{"compound": "Ru₂Ni₂SiGe₃", "space_group": "Pm", "method": "PET-OMat-S (machine-learned potential)", "formation energy [eV per atom]": -0.34}
{"compound": "Ca₂Bi₂Se₅", "space_group": "P3̄m1", "method": "PET-OMat-S (machine-learned potential)", "remark": "doubtful: it includes the strain energy of another functional's geometry", "formation energy [eV per atom]": -1.09}